| formula | case | method | remark | kinetic energy of the Ga along the normal (at 77.22 fs) [eV] | kinetic energy of the Ga along the normal (at 94.13 fs) [eV] | kinetic energy of the Ga along the normal (at 109.13 fs) [eV] | kinetic energy of the Ga along the normal (at 130.13 fs) [eV] |
|---|---|---|---|---|---|---|---|
| clean amorphous InGaZnO₄ surface | recoil ejection of Ga from the surface, Ga atom 1.28 Å below the topmost atom, with 4 Ga-O bonds to the surface, 14.85 eV recoil along the outward surface normal, 1.16 nm² cell, 0 K, single trajectory | r²SCAN molecular dynamics | a learned potential made the glass | 4.00 | 3.12 | 2.52 | 1.99 |